Calculated properties

Formula; Symmetry; Case; Theory; Remark; Computed Eg [eV]
PbZn4Au5; P4/mmm, No. 123; -; vdW-DF-cx; -; 0.0
C4H5BrClN3; P-1, No. 2; -; r2SCAN-L; -; 2.5
AcLaBa2O4Br2; Amm2, No. 38; cell parameters taken from Ba2LaAcO4I2; hybrid DFT (HSE06); -; 4.4
HfW2S5Te; Cm, No. 8; -; Hartree-Fock; -; 5.6
CrFePt6; P4/mmm; -; LDA (VWN); -; 0.0
Ni3Pd3Fe2; Pmmm, No. 47; -2% equibiaxial strain in (001); r2SCAN+rVV10; -; 0.0
Ga3Al3Zn2Fe; P-62m, No. 189; -; MS-B86bl; -; 0.0
Mg3NbIr4; I4/mmm; -; HISS; -; 0.0
FeB2; Pmmn; -; DFT (LDA); -; 0.0
La8P4Se2S; C2/m, No. 12; -; hybrid DFT (HSE06); -; 0.0
ZrTi3B2; P-1; -1.5% biaxial strain in the (100) plane; DFT (r2SCAN); -; 0.0
Zr5Se6Te4; P-3m1, No. 164; -0.5% equibiaxial strain in (0001); HSE12s+SOC; -; 0.0
Hg5Mg2STe6; Cm, No. 8; -; hybrid DFT (HSE06); -; 0.7
Zr3STe5; P3m1, No. 156; -; HSE06+D3(BJ); -; 0.0
La3TaS7; Cmcm; +3% biaxial strain in the (001) plane; hybrid DFT (HSE06); -; 1.9
Au2PbGeO4; I222, No. 23; -; SCAN0; -; 2.7
CAl4Cl6O; R3m, No. 160; -; DD-r2SCANH; -; 4.7
Rb2BaSiSe4; I-42m; -; DFT-PBEsol; -; 2.0
La2AgAuO4; P-1; -; hybrid DFT (HSE06); -; 3.0
SeO4; C2/c; -; rVV10+SOC; not the ground state; 0.2
BaSbAs; P21/m; +1% uniaxial strain along [001]; DFT-PBEsol; -; 0.0
NbMo5; P-3m1; -; hybrid DFT (HSE06); -; 0.0
AlPd3; Cmmm, No. 65; cell parameters taken from Ni3Al; hybrid DFT (HSE06); -; 0.0
PbFe2Sr3O9; P-3m1, No. 164; -; hybrid DFT (HSE06); -; 0.0